{"compound": "cubic SrTiO3", "system": "vanadium substitutional on titanium", "method": "r²SCAN", "vanadium Bader net charge at a total defect charge of +1 [e]": 2.37, "vanadium Bader net charge at a total defect charge of 0 [e]": 2.20, "vanadium Bader net charge at a total defect charge of -1 [e]": 2.00, "vanadium Bader net charge at a total defect charge of -2 [e]": 1.85}